First-principles data

P31c Si3N4(10-10) deposited on Pnma LaFeO3(100)
functional: r²SCAN+rVV10 with HSE06 band edges
valence band offset (Si3N4 relative to LaFeO3): 1.22 eV
conduction band offset (Si3N4 relative to LaFeO3): 3.71 eV

Fd-3m C(110) on I-42m Cu2ZnSiTe4(110)
functional: r²SCAN+rVV10 with HSE06 band edges
valence band offset (C relative to Cu2ZnSiTe4): -0.990 eV
conduction band offset (C relative to Cu2ZnSiTe4): 3.44 eV

R-3 ZnPtF6(01-12) on P42/mnm MgTa2O6(101)
functional: r²SCAN+rVV10 with HSE06 band edges
valence band offset (ZnPtF6 relative to MgTa2O6): -1.03 eV
conduction band offset (ZnPtF6 relative to MgTa2O6): -1.20 eV

Fm-3m MgO(100) deposited on Cmce Ba2PdF6(100), coincidence cell 2
functional: r²SCAN+rVV10 with HSE06 band edges
valence band offset (MgO relative to Ba2PdF6): 1.50 eV
conduction band offset (MgO relative to Ba2PdF6): 4.16 eV

C2/c Ta2O5(110) deposited on I4/mmm Ba4Sb2O(001)
functional: r²SCAN+rVV10 with HSE06 band edges
valence band offset (Ta2O5 relative to Ba4Sb2O): -4.13 eV
conduction band offset (Ta2O5 relative to Ba4Sb2O): -0.402 eV

R-3m RbSmSe2(10-14) deposited on Cmc21 Si2N2O(010)
functional: r²SCAN+rVV10 with HSE06 band edges
remark: 4f levels left out
valence band offset (RbSmSe2 relative to Si2N2O): 0.932 eV
conduction band offset (RbSmSe2 relative to Si2N2O): -3.21 eV

F-43m ZnS(110) deposited on Fm-3m RbH(100), coincidence cell 3
functional: r²SCAN+rVV10 with HSE06 band edges
valence band offset (ZnS relative to RbH): -1.01 eV
conduction band offset (ZnS relative to RbH): -1.50 eV

Cmc21 Ge2ON2(110) deposited on P63/mmc WSe2(0001)
functional: r²SCAN+rVV10 with HSE06 band edges
valence band offset (Ge2ON2 relative to WSe2): -2.05 eV
conduction band offset (Ge2ON2 relative to WSe2): 0.998 eV

P-4m2 Ga2AsP(100) [zincblende (110)] on P-3m1 SrMg2As2(0001)
functional: r²SCAN+rVV10 with HSE06 band edges
valence band offset (Ga2AsP relative to SrMg2As2): 0.262 eV
conduction band offset (Ga2AsP relative to SrMg2As2): 0.164 eV

R-3m Bi2Te2Se(0001) deposited on Fd-3m Si(111)
functional: r²SCAN+rVV10 with HSE06 band edges
valence band offset (Bi2Te2Se relative to Si): 0.154 eV
conduction band offset (Bi2Te2Se relative to Si): -0.665 eV

R-3m RbLaS2(10-14) deposited on P63/mmc MoTe2(0001)
functional: r²SCAN+rVV10 with HSE06 band edges
valence band offset (RbLaS2 relative to MoTe2): -0.500 eV
conduction band offset (RbLaS2 relative to MoTe2): 1.72 eV

P3m1 CuScS2(11-20) on F-43m BAs(111)B
functional: r²SCAN+rVV10 with HSE06 band edges
valence band offset (CuScS2 relative to BAs): -0.465 eV
conduction band offset (CuScS2 relative to BAs): -0.371 eV